First-principles data

r2SCAN predicts that La16Co5Ir3 (Cm) has a heat of formation of -0.21 eV per atom.

r2SCAN+rVV10 gives SbSe6IF6 (P2/c) a principal EFG component Vzz at the Sb site of 1.40 ×10²¹ V/m², an EFG asymmetry parameter η at the Sb site of 0.93, a Sb quadrupolar coupling constant CQ (absolute value) of 18.4 MHz, a frequency of the uppermost Sb NQR line of 4.91 MHz, a principal EFG component Vzz at the I site of 141 ×10²¹ V/m² and an EFG asymmetry parameter η at the I site of 0.04.

r2SCAN+rVV10 gives Cs2AgI (Cmcm) a D(EF) of 0.11 per eV per atom.

r2SCAN gives Zr6GaBi2 (P-62m) a CIELAB lightness L* of 75, a CIELAB a* of 9, a b* (CIELAB color) of 5 and a CIELAB chroma of 11.

r2SCAN gives Ba2Rh4Si5 (Cmcm) a cell volume per atom of 18.9 Å3/atom.

r2SCAN gives YRu2Ge2 (I4/mmm) a shortest Ru–Ge bond length of 2.42 Å and a shortest Y–Ru bond length of 3.24 Å.

r2SCAN gives L10 PdCd a Pd 4d projected DOS at the Fermi level (states/eV per Pd atom) of 0.11 and a Cd 4d projected DOS at the Fermi level (states/eV per Cd atom) of 0.007.

r2SCAN+rVV10 gives Rb2SmHoSe4 (P2/m) an average Bader volume of Rb of 28.1 Å^3, an average Bader volume of Sm of 18.7 Å^3, an average Bader volume of Ho of 16.3 Å^3 and an average Bader volume of Se of 38.2 Å^3.

r2SCAN+SOC gives Na2Cd2Se2S (C2/m) a valence-band spin-splitting energy of 0.00 meV, a linear spin-splitting coefficient for holes of 0.00 eV Å, a conduction-band spin splitting Δc of 0.00 meV and a conduction band spin splitting parameter αc of 0.00 eV Å.

r2SCAN predicts that Ca2Rh5Ga2Sn (P4/mbm) has a spectral reflectance R(λ) at 450 nm of 45 %, a spectral reflectance R(λ) at 550 nm of 53 %, a spectral reflectance R(λ) at 633 nm of 57 % and a spectral reflectance R(λ) at 650 nm of 57 %.

r2SCAN predicts that TaNb2Pd8 (C2/m) has an average Bader charge of Ta of 1.59 e, an average Bader charge of Nb of 1.40 e and an average Bader charge of Pd of -0.55 e.

r2SCAN+U shifted to the HSE06 gap predicts that ErCrO4 (I41/a) (remark: 4f levels left out) has a theoretical absorption edge offset above Eg of 0.46 eV, a direct absorption edge (α = 10 μm⁻¹) of 2.67 eV, a direct absorption coefficient at 589 nm of 0.00 per μm and an ideal solar cell efficiency for a 0.5 μm thick absorber with direct absorption only of 5.8 %.